Calculated properties

compound  space group  system  functional  remark  substitutional energy [eV]
HgBeGeSe4  No. 82  Al_Ge center, substitution level 1/5  hybrid DFT (HSE06)  doubtful: it includes the strain energy of another functional's geometry  -0.3
tantalum disilicide (TaSi2)  No. 153  Mg_Ta center, substitution level 1/9  hybrid DFT (HSE06)  doubtful: it includes the strain energy of another functional's geometry  3.0
Cd4S3Se  C2/m  Br substituting for S (site 2 of 2), 1 in 12  hybrid DFT (HSE06)  doubtful: it includes the strain energy of another functional's geometry  -0.2
HfMoAs  P31m  Sn substituting for As (9-fold site), 1 in 9  PET-MAD-S 1.6 (machine-learned potential)  -  1.8
La8PtAs3Te4  R-3m  S substituting for Te (site 1 of 2), 1 in 8  DFT (PBEsol)  -  -0.7
ordered CoAs0.25Sb0.75  No. 25  Sn_As center, substitution level 1/4  PET-OMAD-S (machine-learned potential)  -  0.1
Hf2MoPtSi2  Pmc21  Sn substituting for Si (site 1 of 2), 1 in 8  DFT (PBEsol)  -  1.6
rutile iridium oxide  -  Li_Ir center, substitution level 1/8  DFT (r2SCAN)  -  -1.1
Ga3VTi4  No. 139  Sn_Ga center (8-fold site), substitution level 1/12  r2SCAN+SOC  -  0.5
ordered Ge0.75Si0.25  No. 156  N_Si center (site 1 of 4), substitution level 1/12  hybrid DFT (HSE06)  doubtful: it includes the strain energy of another functional's geometry  2.5
monazite-type calcium sulfate  -  Se_S center, substitution level 1/4  DFT (r2SCAN)  -  3.5
CuNi5Ge2  No. 55  Al_Ge center, substitution level 1/8  hybrid DFT (HSE06)  -  -0.9
paolovite (SnPd2)  -  In_Sn center, substitution level 1/8  hybrid DFT (HSE06)  -  -0.1
AuRu2Nb2  No. 127  Ni_Au center, substitution level 1/6  r2SCAN+rVV10  -  0.9
W2SSeTe2  No. 156  Cl_S center, substitution level 1/4  HSE06+D3(BJ)  -  1.9
CsB2TaO6  No. 31  P_O center (site 1 of 4), substitution level 1/24  MACE-MPA-0 (machine-learned potential)  -  6.3
AgCrY2C  No. 123  Lu_Y center, substitution level 1/12  MS1  doubtful: it includes the strain energy of another functional's geometry  0.1
NiAs-type aluminum phosphide  -  Ti_Al center, substitution level 1/18  hybrid DFT (HSE06)  doubtful: it includes the strain energy of another functional's geometry  -1.4
Al2Cu2PtRhTi2  No. 115  Ga_Pt center, substitution level 1/4  DFT (PBEsol)  -  1.7
orthorhombic calcium fluoride  -  Ce_Ca center, substitution level 1/8  DFT (PBEsol)  -  2.7
Al2Pd5Y  No. 69  Ga_Al center, substitution level 1/8  DFT (PBEsol)  -  0.6
SnSi10C  No. 6  Al_Si center (site 10 of 10), substitution level 1/40  DFT-LDA  doubtful: it includes the strain energy of another functional's geometry  0.9
Al8Cu3Co4Ir  No. 25  Pd_Cu center (next to 8 Al, 5 Cu and 1 Ir), substitution level 1/6  DFT (PBEsol)  -  -1.3
Bi2Te3-type In2Te3  R-3m  Sb substituting for Te (6-fold site), 1 in 21  r2SCAN+D3(BJ)  -  1.0
In3La9O2  No. 164  Sc_In center (site 2 of 2), substitution level 1/6  DFT (PBEsol)  -  1.8
SrHf3N4  P63/mmc  As substituting for N (6-fold site), 1 in 24  r2SCAN+rVV10  doubtful: it includes the strain energy of another functional's geometry  4.4
Ga5InP4As2  No. 21  Sn_Ga center (site 1 of 3), substitution level 1/10  DFT (PBEsol)  doubtful  1.4
ZrMnCuS4  No. 74  N_S center (next to 1 Cu, 1 Mn and 2 Zr), substitution level 1/16  hybrid DFT (HSE06)  doubtful: it includes the strain energy of another functional's geometry  1.8
delafossite silver aluminate  No. 166  Hg_Al center, substitution level 1/7  hybrid DFT (HSE06)  doubtful: it includes the strain energy of another functional's geometry  10.2
W3NbTa2  No. 12  Mo_Ta center (site 2 of 3), substitution level 1/12  rMS-RPBEl  doubtful: it includes the strain energy of another functional's geometry  -0.1
cubic lanthanum oxide  No. 206  Ta_La center (site 1 of 2), substitution level 1/16  hybrid DFT (HSE06)  doubtful: it includes the strain energy of another functional's geometry  4.4
Al3NP2  No. 44  O_N center, substitution level 1/9  DFT (PBEsol)  -  -1.9